Calculated properties

| Formula | Space group | measured | Method | E_form [eV/atom] |
|---|---|---|---|---|
| Ca6 Mg1 Zn1 | I4/mmm | - | r2SCAN | -0.06 |
| W2O5 | P2/m | W2O5 (phase not stated): formation enthalpy = -2.093 eV/atom (298 K) | r2SCAN+U | -2.08 |
| As2 K1 Na1 O6 | C2/c | - | r2SCAN | -1.62 |
| Al1 Cu2 Ga1 Sr1 | P4/nmm | - | r2SCAN | -0.25 |
| B6 In1 La4 Ni2 | R-3m | - | r2SCAN | -0.53 |
| Ca1 Ga4 Sr2 | Immm | - | r2SCAN | -0.52 |
| Hf1 Ni2 Sb2 Sc1 | I-42d | - | r2SCAN | -0.80 |
| Au1 Cs1 K2 O1 | P4/mmm | - | r2SCAN+rVV10 | -0.78 |
| Ti1 Zn3 Zr2 | P4/mmm | - | r2SCAN | -0.29 |
| F6 Tl1 U1 | Fm-3m | - | r2SCAN+U | -3.33 |
| CeUCu2As2O2 | P4mm | - | r2SCAN | -1.88 |
| PuMg2Sb2 | P-3m1 | - | r2SCAN+rVV10 | -0.70 |